Computed values

## Cs3ScBr6 (space group C2/c)
HSE06 results
calculated minimum direct band gap: 4.65 eV